[r2SCAN+rVV10] NO adsorbate on chlorinated P2_1/c HfO2(-111), 2.3 terminal and 6.9 bridging Cl nm⁻², coverage 0.76 per nm², intact: minimum non-bonding separation of adsorbate N from surface Cl = 3.13 Å, maximum adsorption-induced N–O bond length change = -0.003 Å